Calculated properties

Crystal; Symmetry; Method; Remark; Highest zone-center phonon frequency [cm-1]
HfTaGe4; C2/m; DFT-PBEsol; without LO-TO splitting; 200